First-principles data

compound, symmetry, system, theory, remark, result
ZnInGaO4, R3m, "Al on In's site, ordered model, neutral, 1e20 defects/cm³, averaged over directions", r²SCAN + T-matrix and Boltzmann transport, "this method missed its lab check; the real, disordered material conducts heat much less well", "κL (300 K, defect mass perturbation only) 23.1 W/m·K; κ_lat at 300 K with the defect modeled as a pure force-constant perturbation 23.9 W/m·K"
HfO2 in space group Pca2₁ (No. 29), -, "(111) film, 0% epitaxial strain", r²SCAN+rVV10, -, mass density ρ 10.560 g/cm3; effective frequency of the polar phonons 312 cm^-1
reaction HF + Ta(O)(OH)2(NHTa(O)(OH)2) → Ta(O)(OH)2(NH2) + Ta(O)F(OH)2 in aqueous solution, -, "solutes in molecular (undissociated) form, 1 M in pure water, implicit solvation only", r²SCAN-D4/SMD//B3LYP-D4, checked against only a few measurements; the continuum hydrates HF too weakly, ΔG_rxn at 25 °C -84.4 kJ/mol
Si-I, -, "fluorine-vacancy pair (F_i–V_Si), charge -1, spin 1, about C3v symmetry, nucleus: Si with 4 Si at 2.36 to 2.37 Å, 2.36 Å from the atom with the most spin, mean of 6 alike", r²SCAN on HSE06 geometries, "rough, as it's sensitive to the k-mesh; the isotropic part lacks core polarization", isotropic ²⁹Si hyperfine parameter A_iso -5.51 MHz; silicon-29 dipolar hyperfine coupling constant (A∥ − A_iso)/2 -1.65 MHz
non-crystalline In–Ga–Zn oxide with [In]:[Ga]:[Zn] = 4:2:3, -, "O atom (bonded to 2 In and 1 Zn at 1.92 to 2.16 Å), quenched sample no. 6, free of defects", LAK on r²SCAN geometries, such values missed their lab check; a learned potential made the glass, nuclear quadrupole coupling constant C_Q of ¹⁷O 4.66 MHz
Ru(0001) (clean surface), -, "reaction MoCl5 → MoCl4* + Cl* at a full inhibitor layer of trimethoxy(propyl)silane (bound by Si(nPr)(OMe)3 → SiC6H15O3* + ½ H2; 1.9 per nm²), less one molecule per cell,, 1.57 nm² surface unit cell, gas-phase pressure of 10 Pa", transition-state theory on rev-vdW-DF2//r²SCAN+rVV10, "not checked against measurements; other bonds change too; the product can fall back, so it assumes a further step that takes 1 s; with estimated vibrations", "log10 of the net rate per site in s⁻¹ at 250 °C, ignoring competing reactions 4.1; log10 of the net rate per site in s⁻¹ at 400 °C, ignoring competing reactions 3.7; log10 of the net rate per site in s⁻¹ at 550 °C, ignoring competing reactions 3.3"
"AlH(CH3)2 + SiH2Cl2 → AlH(SiHCl2)(CH3) + CH4 (silylation, gas phase)", -, -, ωB97X-D3(BJ), -, new Al–Si bond length in the first product 2.44 Å; Mayer bond order (MBO) of the newly formed Al–Si bond in the first product 0.83; Hirshfeld partial charge on the Al atom of the first product 0.47 e; H-C bond length in the second product (bond formed by the reaction) 1.10 Å; H–C Mayer bond order in the second product (new bond) 1.00
"Mo self-adatom at a close-packed step on Mo(110), Si impurities filling alternate edge positions", -, -, transition-state theory on r²SCAN+rVV10, "this method missed its lab check on barriers; the adatom is metastable, as it's lower once it enters or rearranges the surface; the slab's magnetism may be an artefact; the added element's arrangement is assumed; the prefactor is assumed, and may be tenfold off", step-down rate per path via exchange with a step-edge atom at 25 °C 1.2 s⁻¹; step-down rate per path via exchange with a step-edge atom at 100 °C 350 s⁻¹; step-down rate per path via exchange with a step-edge atom at 250 °C 220000 s⁻¹; step-down rate per path via exchange with a step-edge atom at 400 °C 7.7e+06 s⁻¹
"hydroxylated α-cristobalite SiO2(101) (single silanols, 4.9 OH/nm²)", -, "C atom (in C4H13N2OSn; bonded to 3 H and N; one of 4 alike) of the adsorbed product of the step O-Sn(NMe2)3* + H2O → O-Sn(NMe2)2(OH)* + HNMe2 (earlier: Sn(NMe2)4 binds at O-H and loses NMe2 as HNMe2), surface coverage 0.61 nm⁻²", r²SCAN ΔSCF on r²SCAN+rVV10 geometries, "its lab check passed, but had no case like this; the product may have lower forms", BE(C 1s) relative to E_vac of the surface prior to adsorption (single-line experimental calibration) 291.22 eV
OH-terminated a-WO3 (4.1 OH/nm²) as a model for tungsten native oxide, -, "reaction OH* + BuSH → SBu* + H2O (BuSH = butanethiol), cell footprint 1.46 nm²", rev-vdW-DF2//r²SCAN+rVV10, not checked against measurements; one patch of a glass that a learned potential made, reaction energy from the separated reactants to the separated products -0.10 eV
hydroxylated α-Al2O3(0001) surface with 15.3 bridging OH groups per nm², -, "C atom (bonded to 2 H, C and Zn; one of 2 alike) of intact adsorbed ZnEt2, surface coverage 0.73 nm⁻²", r²SCAN+rVV10, -, internuclear distance of the carbon-hydrogen bond 1.10 Å; r(C-C) 1.54 Å; internuclear distance of the carbon-zinc bond 1.98 Å; vertical position with respect to the top non-H surface atom prior to adsorption 3.0 Å
solid-state BeCl2, -, "chain structure, space group Ibam, 2 formula units per primitive cell", rev-vdW-DF2, this method missed its lab check on differences between like compounds; melting and decomposition are ignored; this functional's sublimation energies depend on the pseudopotentials, log10 vapour pressure (Pa) at 25 °C -8.2; log10 vapour pressure (Pa) at 250 °C 1.3; log10 vapour pressure (Pa) at 300 °C 2.4; log10 vapour pressure (Pa) at 350 °C 3.3; sublimation temperature at 1 Torr vapor pressure 561 K
TiN(100) (clean surface), -, "MoO2Cl2 adsorbed on a full inhibitor layer of aniline (bound by aniline → C6H6N* + ½ H2; 4.5 per nm²), less one molecule per cell,, cell footprint 1.78 nm²", transition-state theory on r²SCAN+rVV10, not checked against measurements; with estimated vibrations, Arrhenius parameter Ea of molecular desorption at 400 °C 3.89 eV; log10 of the frequency factor for molecular desorption in s⁻¹ at 400 °C 19.1; log10 of the molecular desorption rate constant in s⁻¹ at 250 °C -18.4; log10 of the molecular desorption rate constant in s⁻¹ at 400 °C -10.0; log10 of the molecular desorption rate constant in s⁻¹ at 550 °C -4.7
wurtzite GaN containing 16.7 at.% lanthanum relative to total cations, -, "(0001) layer biaxially strained by -3%, one Ga40La8N48 quasirandom cell, no configurational averaging", r2SCAN, not checked against measurements, "ε⊥(0) relative to c at fixed strain 12.23; κ33 (static, fixed strain) 14.23"
amorphous Zr2Al2O7, -, "reaction Zr-O + H2O → Zr-OH + H-O of one molecule with one Zr-O bond, mean over 2 typical bonds", r²SCAN+rVV10, "barely checked against measurements; a learned potential made the glass; probably about 0.2 eV too low, to judge by coupled cluster on molecules; the search is unsure in glasses with a metal; many such bonds gave no path; the molecule may have easier ways to react; at some sites the attacked bond doesn't fully break; a higher saddle may lie on the way; at some sites a higher saddle may lie on the way", ETS (vs. free gas + empty glass) 1.99 eV
gas-phase dissociation Hf(OMe)4(NCMe) → Hf(OMe)4 + MeCN, -, NCMe: acetonitrile, B2GP-PLYP-D3(BJ)//ωB97X-D3(BJ), not checked against measurements, D_0 0.32 eV